Calculated properties

## Si$_3$C$_2$Ge (P$\bar{4}$m2, #115)
HSE06 results
density of states within about 0.4 eV of the Fermi energy: 0.126 states/eV per atom

## Mo3ReS6Te2 (Pmm2), point defect Cl_S (site 2 of 3), 16.7% Cl-doped
SG4 results
density of states within about 0.4 eV of the Fermi energy: 0.273 states/eV per atom

## Ta$_5$WC$_6$ (C2/m, #12), neutral vacancy on the C sublattice (next to 6 Ta), 36-atom simulation cell, with respect to the elemental phases
PET-OMat-S (machine-learned potential) results
ΔE$_f$: 0.06 eV

## MgPb$_2$SSe$_2$ (P3m1, #156), (11$\bar{2}$0) face, 4.1 Å thick layer
HSE06 results
computed band gap E$_g$: 2.94 eV

## LiO (P$\bar{6}$m2, #187), (11$\bar{2}$0) face, 7.8 Å thick layer
r2SCAN results
ionization potential: 4.10 eV

## CaMgCu (P4/nmm), neutral C interstitial, 48-atom cell
optB86b-vdW results
density of states within about 0.4 eV of the Fermi energy: 0.586 states/eV per atom

## Ba2HgIn (Immm)
r2SCAN results
V/N: 37.6 Å³/atom

## Cd$_2$Si$_2$AsP$_3$ (C2, #5)
PET-OMAD-S (machine-learned potential) results
V/N: 21.6 Å³/atom